{"formula": "ZrSnO4", "sg": "P2/c, No. 13", "xc": "HSE06", "theoretical Eg (direct) [eV]": 5.45}
{"formula": "Ti3InB", "sg": "Pm-3m, No. 221", "xc": "r2SCAN", "formation energy per atom [eV/atom]": -0.47}
{"formula": "Mg4Ag5Cd", "sg": "P4/mmm, No. 123", "xc": "r2SCAN", "adsorption energy of H2O calculated with the r²SCAN functional [eV]": -0.66, "adsorption energy of NH3 calculated with the r²SCAN functional [eV]": -0.86, "H2O adsorption energy minus NH3 adsorption energy with the r2SCAN meta-GGA functional [eV]": 0.199}
{"formula": "germanium telluride (GeTe)", "sg": "Cmcm, No. 63", "xc": "HSE06", "theoretical band gap Eg [eV]": 0.00, "experimental value": "GeTe (amorphous): optical gap = 0.7 eV (298 K, Tauc extrapolation, optical absorption)"}